α-quartz SiO2, H_i-H_i, charge -1, spin 1/2, about C2 symmetry, nucleus: O with 2 Si at 1.60 to 1.61 Å, 2.4 Å from the atom with the most spin, mean of 2 alike by HSE06 (remark: this charge is never the stable one) → isotropic hyperfine parameter a for ¹⁷O -10.5 MHz, anisotropic ¹⁷O hyperfine coupling constant b (A∥ = a + 2b) -1.45 MHz, nuclear quadrupole coupling constant of ¹⁷O -5.59 MHz, EFG asymmetry parameter η 0.10, ∫(ρ↑ − ρ↓) dV over the atom's Voronoi cell 0.009 electrons, site-projected net spin of s character (PAW sphere) 0.001 electrons